DFT results

HSE06-D3(BJ)//r2SCAN+rVV10 run on clean Si(001)-2×1 at an in-plane strain of +1.5%, reaction Al (second layer) + Si (top layer) → Al (top layer) + Si (second layer) (direct exchange between the top two layers; the two bonded atoms swap places directly, with no adatom or vacancy to help), 2.44 nm² cell (remark: not checked against measurements; a bare dimer is flat rather than buckled in some state; its electronic state is in doubt; on this stretched face a flat dimer may be lower) finished: reaction energy (negative = exothermic) = -0.41 eV, best-site reaction energy to the product, among the sites sampled = -0.58 eV
optB88-vdW//r2SCAN+rVV10 run on bare TiN(100), reaction [C4H7O]* + RuCp2 → C5H5* + [C4H7O]Ru(C5H5)* (RuCp2 = bis(cyclopentadienyl)ruthenium) at a full inhibitor layer of butanal (bound by butanal → C4H7O* + ½ H2; 5.6 per nm²), less one molecule per cell,, 1.78 nm² cell (remark: not checked against measurements) finished: reaction energy before product desorption, relative to the separated reactants = 1.40 eV
optB88-vdW//rev-vdW-DF2 run on reaction Zr(CH3NCH2)(N(CH3)2)3* → Zr(N(CH3)2)3* + CH3NCH2* on Si-terminated ZrSi2(021) (axes c < a < b) (remark: this method puts whole depositions too far uphill) finished: reaction energy relative to isolated adsorbed species, without coadsorbate interactions = 0.13 eV
rev-vdW-DF2//r2SCAN+rVV10 run on a-Si3N4 with 4.3 F/nm² and 4.3 NH/nm², reaction HfCp(NMe2)3 → Hf(C5H5)(NMe2)2* + NMe2* (opening one of the surface's Si-N bonds; HfCp(NMe2)3 = (cyclopentadienyl)tris(dimethylamido)hafnium), 1.16 nm² cell (remark: not checked against measurements; its edge-sharing tetrahedra may be unusually reactive; one patch of a glass that a learned potential made; the slab has a lower form) finished: reaction energy before product desorption, relative to the separated reactants = -0.94 eV
RPBE//rev-vdW-DF2 run on scission of surface-bound CCCCC into surface-bound CCCC and a carbon adatom on the Al termination of RuAl(100) (remark: not checked against measurements) finished: reaction energy relative to isolated adsorbed species, without coadsorbate interactions = 1.04 eV
RPBE//rev-vdW-DF2 run on loss of one H atom from adsorbed CH3CH(CH3)O to the surface, forming CH3C(CH3)O* and H*, on Si-terminated TiSi2 (C54) (111) (remark: not checked against measurements) finished: reaction energy relative to isolated adsorbed species, without coadsorbate interactions = 0.69 eV
rev-vdW-DF2 run on reaction Mo(N(CH3)2)3(NH2)* → Mo(N(CH3)2)2(NH2)* + N(CH3)2* on Mo/N-terminated β-Mo2N(001) (remark: this method puts whole depositions too far uphill) finished: reaction energy relative to isolated adsorbed species, without coadsorbate interactions = -0.12 eV
r2SCAN+rVV10//rev-vdW-DF2 run on surface decomposition of C2H2* to CHC* + H* on the Si termination of Mo3Si(110) (remark: not checked against measurements) finished: reaction energy relative to isolated adsorbed species, without coadsorbate interactions = 0.54 eV
HSE06-D3(BJ)//r2SCAN+rVV10 run on amorphous HfO2 with 6.7 OH per nm², reaction O-[C3H9Si]* + Hf(NMe2)4 → O-Hf(NMe2)3* + [C3H9Si]NMe2 (Hf(NMe2)4 = tetrakis(dimethylamido)hafnium) at a full inhibitor layer of chlorotrimethylsilane (bound by SiMe3Cl + H* → SiC3H9* + HCl; 2.5 per nm²), 1.19 nm² cell (remark: not checked against measurements; one patch of a glass that a learned potential made; other bonds change too) finished: reaction energy before product desorption, relative to the separated reactants = -0.29 eV, overall reaction energy, separated reactants to separated products = -0.20 eV
optB88-vdW//rev-vdW-DF2 run on the reaction CH3C(C)CH3* → CH3C(C)CH2* + H* on Al-terminated γ-TiAl(110) (remark: not checked against measurements) finished: reaction energy relative to isolated adsorbed species, without coadsorbate interactions = -0.13 eV
r2SCAN+rVV10//rev-vdW-DF2 run on the reaction SiCl3* → SiCl2* + Cl* on Si-terminated TiSi(210) (axes b < c < a) (remark: not checked against measurements) finished: reaction energy relative to isolated adsorbed species, without coadsorbate interactions = -0.04 eV
RPBE//r2SCAN+rVV10 run on Ru(0001) slab carrying a complete H adlayer in the fcc hollows, reaction aniline → C6H6N* + H* (by C-H scission), 1.01 nm² cell (remark: not checked against measurements) finished: adsorbed-product state energy with respect to the isolated reactants (with annealing of the surface) = 2.27 eV
rev-vdW-DF2//r2SCAN+rVV10 run on Si0.5Ge0.5(100)(2×1) with one F per dimer atom, etch step (*Si)GeF3 + *Si-F → *Si + *Si + GeF4(g) (GeF4 leaving, with a neighbour's F; once the site has reacted with 2 F2), at a site where one Ge atom starts bonded to F at 1.70, F at 1.74, F at 1.75, Si at 2.38 Å, 1.22 nm² cell (remark: not checked against measurements; one random arrangement of the alloy; other bonds change too) finished: energy of reaction to the adsorbed products, desorption energy not included = 1.79 eV
RPBE//rev-vdW-DF2 run on the reaction CoHCl* + H* → CoCl* + H2* on Co(0001) (remark: this method puts whole depositions too far uphill) finished: reaction energy relative to isolated adsorbed species, without coadsorbate interactions = 0.43 eV
optB88-vdW//rev-vdW-DF2 run on elementary step CH2NH2* + * → CHNH2* + H* on Mo(110) (remark: not checked against measurements) finished: reaction energy relative to isolated adsorbed species, without coadsorbate interactions = -0.29 eV
r2SCAN+rVV10 run on bare (001) face of tetragonal-phase SrTiO3, terminated by a TiO2 plane, etch step F2(g) → F (on 1 O and 1 Ti) + F (on 1 Ti) (F2 breaking its F-F bond), 1.21 nm² cell (remark: not checked against measurements) finished: ΔE_rxn (separated reactants → product) = -3.38 eV
rev-vdW-DF2 run on SiHCH3(a) → CH3(a) + SiH(a) on the copper (111) surface (remark: not checked against measurements) finished: reaction energy relative to isolated adsorbed species, without coadsorbate interactions = 0.86 eV
rev-vdW-DF2 run on splitting of SiCl2CH2CHCH2* into CH2CHCH2* and SiCl2* on the CoSi2(111) surface with silicon as the outermost layer (remark: not checked against measurements) finished: reaction energy relative to isolated adsorbed species, without coadsorbate interactions = 0.23 eV
optB88-vdW//rev-vdW-DF2 run on the reaction Rh(hfac)* + O* → Rh(CF3C(O)CC(CF3)O)* + OH* on Rh(211), hfac: hexafluoroacetylacetonate (remark: this method puts whole depositions too far uphill) finished: reaction energy relative to isolated adsorbed species, without coadsorbate interactions = -0.04 eV
RPBE//r2SCAN+rVV10 run on bare GaAs(111)B surface in its (2×2) phase, reaction Ga(CH3)3(g) → Ga(CH3)2* + CH3* (dissociative adsorption) at two atoms of one trimer (bare As and bare As), 1.66 nm² cell (remark: not checked against measurements; other bonds change too) finished: reaction energy ΔE, separated reactants → product = 0.99 eV
r2SCAN+rVV10//rev-vdW-DF2 run on the reaction SiBr2I* → SiBr2* + I* on Si-terminated tetragonal WSi2(112) (remark: not checked against measurements) finished: reaction energy relative to isolated adsorbed species, without coadsorbate interactions = -0.60 eV
RPBE//rev-vdW-DF2 run on reaction Ir(CH2CHCHCH2)(Cp)* + O* → Ir(Cp)* + CH2CHCH(CH2)O* on Ir(111) (remark: this method puts whole depositions too far uphill) finished: reaction energy relative to isolated adsorbed species, without coadsorbate interactions = -2.07 eV
rev-vdW-DF2 on r2SCAN+rVV10 geometries run on BPSG dielectric containing three boron and two phosphorus atoms per 14 silicon atoms (represented by Si28B6P4O75), reaction B-O + HF → B-F + H-O of one molecule with one B-O bond, at one 1.35 Å bond picked for a low transition state, with the attacked B bonded to 3 O, and the leaving O to 1 B and 1 Si at an angle of 155° to the bond (remark: the same calculation in r2SCAN+rVV10 missed its lab check on reaction energies; the glass is a bond-switching model; other bonds change too; the molecule splits at another bond first) finished: reaction energy relative to the gas-phase molecule and the pristine glass (negative = exothermic) = -0.65 eV
rev-vdW-DF2 run on reaction cyclo[CH(Si)CHCHCHCH]* → (Cp)* + Si* on Co/Si-terminated CoSi(100) (remark: not checked against measurements) finished: reaction energy relative to isolated adsorbed species, without coadsorbate interactions = 0.05 eV
rev-vdW-DF2//r2SCAN+rVV10 run on p(2×2) asymmetric-dimer structure of clean Si(100), reaction SnCl4 → SnCl3* + Cl*, 1.18 nm² cell (remark: not checked against measurements) finished: reaction energy before product desorption, relative to the separated reactants = -3.23 eV
r2SCAN+rVV10 run on amorphous SiO2 film surface with an areal OH density of 4.1/nm², reaction [CH3O3S]* + HfCl4 → Cl* + [CH3O3S]HfCl3 at a full inhibitor layer of methanesulfonic acid (bound by MeSO3H + OH* → CH3SO3* + H2O; 3.4 per nm²), less one molecule per cell,, 1.45 nm² cell (remark: not checked against measurements; one patch of a glass that a learned potential made; the slab has a lower form) finished: reaction energy before product desorption, relative to the separated reactants = -0.79 eV
rev-vdW-DF2 on r2SCAN+rVV10 geometries run on silicon-rich hydrogenated amorphous silicon nitride (SiN:H) with 13% H (modelled as Si52N56H16), reaction Si-Si + H2O → Si-OH + H-Si of one molecule with one Si-Si bond, at one 2.34 Å bond picked as typical, with the attacked Si bonded to 3 N and 1 Si, and the leaving Si to 2 N and 2 Si at angles of 98°, 118° and 121° to the bond (remark: the same calculation in r2SCAN+rVV10 missed its lab check on reaction energies; the glass is a bond-switching model) finished: reaction energy relative to the gas-phase molecule and the pristine glass (negative = exothermic) = 0.39 eV
rev-vdW-DF2 run on CuH(a) → Cu(a) + H(a) dissociation step on the Al-terminated (001) facet of θ-CuAl2 (remark: this method puts whole depositions too far uphill; the surface itself rearranges) finished: reaction energy relative to isolated adsorbed species, without coadsorbate interactions = 0.24 eV
r2SCAN+rVV10//rev-vdW-DF2 run on Al(CH3)F* → Al(CH3)* + F* on Al/Ir-terminated IrAl(110) (remark: this method puts whole depositions too far uphill) finished: reaction energy relative to isolated adsorbed species, without coadsorbate interactions = 0.92 eV
HSE06-D3(BJ)//r2SCAN+rVV10 run on otherwise clean Al0.25Ga0.75N(10-10), reaction Mg(C5H5)2(g) + NH2* → NH(MgC5H5)* + C5H6(g) (exchange with a surface group; the two bonds swap partners) at a surface Ga atom, a neighbouring N bears H, 1.29 nm² cell (remark: not checked against measurements; one random arrangement of the alloy) finished: reaction energy ΔE, separated reactants → separated products = -1.98 eV, E_rxn with the gaseous product still adsorbed, relative to the separated reactants = -2.71 eV, energy required to desorb the gaseous product = 0.73 eV
r2SCAN+rVV10 run on InGaZnO4 in the amorphous state, reaction Ga-O + H2 → Ga-H + H-O of one molecule with one Ga-O bond, at one 2.01 Å bond picked as typical, with the attacked Ga bonded to 5 O, and the leaving O to 2 Ga and 2 Zn at angles of 89°, 106° and 126° to the bond (remark: this method missed its lab check on reaction energies; a learned potential made the glass; other bonds change too; the search is unsure in glasses with a metal; reducing the cations instead may be far more favourable) finished: reaction energy relative to the gas-phase molecule and the pristine glass (negative = exothermic) = 1.14 eV
RPBE//rev-vdW-DF2 run on the reaction Ni(C2H4)Cl* → NiCl* + C2H4* on Al/Ni-terminated NiAl(110) (remark: this method puts whole depositions too far uphill) finished: reaction energy relative to isolated adsorbed species, without coadsorbate interactions = 0.82 eV